| Formula | Symmetry | Theory | Formation energy [eV/atom] |
|---|---|---|---|
| SrCa₃Pb₆Ga₂ | R3m, No. 160 | vdW-DF | -0.31 |
| Li₄AgCl₅ | R3m, No. 160 | r2SCAN | -1.77 |
| CuAgCdGeS3Se | P1 | HSE06 | -0.47 |
| Na₂LiOCl | P4/mmm, No. 123 | MS0 | -1.74 |
| Sc2GeSe | R-3m | PBEsol | -1.31 |
| Ca₂PdPtH₈ | C2/m, No. 12 | RPA@r2SCAN | -0.39 |
| BaPdInAl | R3m | PBEsol | -0.51 |
| SrCaS2 | R-3m | RPA@r2SCAN | -2.53 |